Calculated properties

At the DFT-PBEsol level, AgAu<sub>3</sub>Sn<sub>2</sub>Ti<sub>2</sub>Te<sub>8</sub> [C2] shows a ΔH<sub>mix</sub> relative to Ag<sub>2</sub>SnTiTe<sub>4</sub> (Fmm2) and Au<sub>2</sub>SnTiTe<sub>4</sub> (Fmm2) of 0.732 meV/atom.